Simulation summary

Formula, Symmetry, System, Method, Remark, Result
surface reaction AlH(ads) → Al(ads) + H(ads) on W(110), -, -, RPBE//rev-vdW-DF2, this method puts whole depositions too far uphill, energy of reaction with all species adsorbed separately -0.36 eV
monoclinic ZrO₂(001) hydroxylated to 7.5 bridged OH groups/nm², -, "surface O atom (bonded to H and 2 Zr, and to Hf of the adsorbate; 0.1 Å above the adsorbate-free surface's top heavy atom) beside the adsorbed product of the step O-H* + HfCl4 → O-HfCl3* + HCl, coverage 0.93 per nm²", r2SCAN ΔSCF on r2SCAN+rVV10 geometries, "its lab check passed, but had no case like this; the product may have lower forms", O 1s XPS binding energy referred to the vacuum level of the surface before adsorption and calibrated to a single measured peak 537.25 eV; O 1s binding energy shift relative to the substrate peak 2.23 eV; initial-state contribution to the O 1s core-level shift relative to the substrate peak 1.12 eV; ΔBE_final(O 1s) vs. substrate peak 1.11 eV
gas-phase reaction AlMe2Cl(NMe3) → AlMe2Cl + NMe3, -, -, CCSD(T)//PBE0-D3(BJ), -, enthalpy of bond dissociation at 298 K 138.2 kJ mol⁻¹
amorphous In₂O₃ (a-In₂O₃), -, "In atom (bonded to 5 O; 3.58 Å from the defect) at an O vacancy holding two H (charge +2; as one H on metal and a hydroxyl; the missing O was bonded to 4 In; nearest metals In at 2.1 Å, In at 2.5 Å, In at 2.8 Å, In at 2.9 Å and In at 3.5 Å)", LAK on r2SCAN geometries, "such values missed their lab check, which had only other elements; a learned potential made the glass; the sign means little, as η is near 1", quadrupole coupling constant C_Q of ¹¹⁵In 160 MHz
clean Rh(111), -, "C atom (bonded to H and 2 C, and to 3 Rh of the surface) of intact adsorbed MgCp2, coverage 1.01 per nm²", RPBE ΔSCF on r2SCAN+rVV10 geometries, "its lab check passed, but had no case like this; partly dissociated, with a bond stretched by over 18%; at best metastable, as a reacted form is lower", "C 1s binding energy (referenced to the Fermi level, calibrated to one measured line) 284.47 eV"
the Σ29 (730)[001] symmetric tilt grain boundary in bcc Mo, -, -, RPBE, not checked against measurements, W_sep (work of separation) 3.87 J m-2
gas-phase reaction InMe2(dmp) + H2O → InMe2(OH) + NMe2Pr, -, dmp: 3-dimethylaminopropyl, transition-state theory on r2SCAN-D4//PBE0-D3(BJ), not checked against measurements; the barrier from the reactants' complex may be much higher, log10 of the effective first-order rate constant in s⁻¹ for 100 Pa of coreactant at 200 °C -4.0; log10 of the effective first-order rate constant in s⁻¹ for 100 Pa of coreactant at 300 °C -2.9; log10 of the effective first-order rate constant in s⁻¹ for 100 Pa of coreactant at 400 °C -2.1
"HfO₂:(Y,Nb) in the polar Pca2₁ phase, on 6.25% and 6.25% of cation sites respectively", -, "(001) film at -2% biaxial strain, one quasi-random Hf28Y2Nb2O64 cell, single domain, axis 1 the long one and 3 along the polarization as counted from fluorite", r²SCAN, not checked against measurements, 33 component of the piezoelectric stress tensor e -0.65 C/m²; 31 component of the piezoelectric stress tensor e -1.10 C/m²; 32 component of the piezoelectric stress tensor e -1.48 C/m²; 15 component of the piezoelectric stress tensor e -0.06 C/m²; 24 component of the piezoelectric stress tensor e 0.84 C/m²
decomposition of adsorbed CHCCH to adsorbed CHC and adsorbed CH on the Ru(10-11) surface, -, -, rev-vdW-DF2, not checked against measurements, energy of reaction with all species adsorbed separately -0.75 eV
extra H atom at an interstitial site in a stack of monoclinic HfO₂(001) between TiN(111) electrodes, -, "0.9 Å from the electrode's outer plane at interface 1, 6.3×10¹³ per cm²", PBEsol, one site in one model; the oxide holds a little charge at the Fermi level; only its sign was checked against measurements, change in the barrier to electrons at the gate electrode (positive when the effective work function goes up) -0.01 eV
HfO2/SiO2 on Si(001) (model 2), -, mean line of the regular Si atoms inside the amorphous SiO2 on the channel's upper face in a stack, HSE06 ΔSCF, one small model of the interface; the frozen core made Si's shifts 12% too large in test molecules; includes this model's interface dipole, ΔBE(Si 2p) vs. the mean in the Si interior 4.05 eV
amorphous 4:2:3 indium-gallium-zinc oxide, -, "Zn atom (bonded to 4 O at 1.90 to 2.04 Å), defect-free, quenched sample 6", HSE06 on r2SCAN geometries, such values missed their lab check; a learned potential made the glass, C_Q(⁶⁷Zn) 19.3 MHz
the gas-phase dissociation BH(NMe2)2 → BH(NMe2) + NMe2, -, -, PBE0-D3(BJ)//ωB97X-D3(BJ), not checked against measurements, dissociation energy at 0 K 4.63 eV
amorphous Si3N4 with 4.3 F and 4.3 NH per nm², -, "band of the N-H stretch of NH bonded to two Si (3 modes per cell), 1.2 nm² cell", r2SCAN+rVV10, "such values missed their lab check in r2SCAN+rVV10; one small patch, and a learned potential made the glass", harmonic wave number of the lowest-energy mode in the band 3534 cm^-1; highest harmonic normal-mode frequency within the band 3588 cm^-1; harmonic vibrational frequency for an electric field normal to the surface 3564 cm^-1; harmonic IR band position for light polarized parallel to the surface 3543 cm^-1
Ti(H₃SiO₄)(OH)₅²⁻ ion in water solution, -, "octahedral, singlet, ligand bound by 1 O, protonated at O ×3; ligand, in any protonation state: silicate", B3LYP-D4/C-PCM with no outer waters, -, Ti–O(ligand) distance 1.979 Å; shortest distance from Ti to a coordinated hydroxide oxygen 1.932 Å; largest Ti–O(hydroxido) bond distance 2.016 Å
tetragonal intermetallic CuAl₂, I4/mcm, "pair of nitrogen interstitials, θ phase structure, 96-site supercell, 2.69 Å apart, sharing 2 host neighbours, each N beside 4 Al", RPBE on rescaled r2SCAN geometries, not checked against measurements, binding energy Eb (positive values indicate an attractive interaction) -0.171 eV